DFT results

When L12 ZrPt3 in No. 221 is calculated with r2SCAN, the total magnetic moment per atom is 0.00 μB/atom. When hexagonal ZrCl2 in No. 194 is calculated with the RPA on parting layers (on PBEsol's orbitals, with r²SCAN+D4's spacing and relaxation), the RPA interlayer binding energy is 14.2 meV Å⁻². When monoclinic CuNi3Te4 in No. 12 is calculated with r²SCAN+rVV10, the bulk elastic modulus is 104 GPa. We ran r2SCAN on SrCaPb2O6 in R3 and found that its E_f is -1.93 eV per atom. We ran HSE06 on Rb3MnRh2Hf4O14 in P-1 and found that its computed E_g^dir is 3.18 eV. We ran a learned potential, on a structure that the potential relaxed and DFT didn't on triclinic Sr7Pd8AuF48 in No. 2 and found that its volume of the MLFF-optimized structure without DFT optimization is 14.40 Å3/atom, its MLFF formation energy E_form of the MLFF-optimised structure without DFT re-optimisation is -2.239 eV per atom and its MLP-predicted formation energy with respect to competing phases for a structure relaxed by the MLP only, without DFT is 40 meV/atom. When the (123) surface of V6Mo5Ru in Immm is calculated with r2SCAN, the E_vac − E_F is 4.61 eV. When monoclinic Bi5Ge2O12 in No. 12 is calculated with r2SCAN, the degree of elongation of the equilibrium particle shape is 1.11, the particle flatness (Wulff model) is 1.23, the percentage of total facet area from the dominant form in the equilibrium morphology is 27 %, the area-weighted mean surface energy from the Wulff construction is 0.41 J m⁻², the energy of formation of a 5 nm nanocrystal is -1.337 eV per atom and the Wulff crystal sphericity is 0.90. When tetragonal LiMg6InO8 in No. 139 is calculated with r²SCAN+rVV10, the cell volume per atom is 9.6 Å3/atom. We ran r2SCAN on trigonal Ni43Au14BeSi in No. 143 and found that its cell volume per atom is 12.3 Å3/atom. We ran r²SCAN+rVV10 on monoclinic Y2Se3 in No. 12 and found that its shear modulus G is 19 GPa and its elastic modulus (E) is 49 GPa. We ran G₀W₀@r²SCAN (with r²SCAN's spin-orbit coupling added) on SeO2 in Pbca and found that its computed spin-orbit-corrected G0W0 minimum direct gap is 4.20 eV and its computed energy of the minimum direct gap above E_g in G₀W₀ with SO coupling is 0.00 eV. We ran r2SCAN on the (011) surface of Zr3TaN2 in Cmcm and found that its surface energy is 2.15 J m⁻². When Be2HfZrTe2 in P-3m1 is calculated with r²SCAN+rVV10, the cell volume per atom is 18.1 Å3/atom. When SrCu2GeSe4 in P3121 is calculated with r²SCAN+rVV10, the shear modulus G is 26 GPa and the elastic modulus (E) is 67 GPa. We ran r2SCAN on tetragonal tungsten bronze Ba3Ta5O15(210) and found that its surface energy is 1.24 J m⁻². We ran r²SCAN+rVV10 on NaLa3Te4 in P63/mmc and found that its shear modulus G is 14 GPa and its elastic modulus (E) is 37 GPa. We ran r2SCAN on hexagonal BaCuP in No. 194 and found that its E_f is -0.89 eV per atom. We ran r2SCAN on tetragonal Pd2CuAg in No. 123 and found that its cell volume per atom is 14.6 Å3/atom. We ran r²SCAN+rVV10, against HSE06's band edges on the point defect Ge(As) in monoclinic WAs2S2 in No. 7 and found that its acceptor charge transition level referenced to the VBM is 0.37 eV and its depth of the defect's deepest level from the nearer band edge is 0.37 eV. We ran optB86b-vdW on GaAlTe2 in Cm and found that its cell volume per atom is 31.0 Å3/atom. When the point defect H(i) in rhombohedral CuTaO3 in No. 167 is calculated with the study of a defect in HSE06 (with r²SCAN's lattice and size correction), the HSE06 formation energy of H_i⁺ at the VBM (H2 gas reference) is -0.25 eV. When orthorhombic Pt3AgSn4 in No. 64 is calculated with r2SCAN, the total magnetic moment per atom is 0.00 μB/atom. When Ni31FeO32 in Pm-3m is calculated with r²SCAN+U, the E_f is -1.24 eV per atom.